{"compound": "wurtzite-phase Al0.67Sc0.33N(0001) layer between two molybdenum (110) contacts held at the same potential", "system": "8 cation planes thick, ordered alloy with zigzag chains of the rarer cation, bcc Mo strained to fit the film, single domain, with In in place of all the outermost cations at its top interface, polarized toward the top interface, at the interface that the polarization points away from", "method": "r2SCAN+rVV10", "remark": "not checked against measurements; an interface reacted", "height of the first electrode layer above the film's outermost cations [Å]": 2.55, "Δz_buckling (first electrode layer) [Å]": 0.28, "Bader charge per unit area of the electrode half nearer the interface [e/nm²]": 3.29, "average net charge on the film's outermost nitrogen atoms from Bader analysis [e]": -2.02, "height of the film's outermost N atom relative to its last cation plane [Å]": 0.86}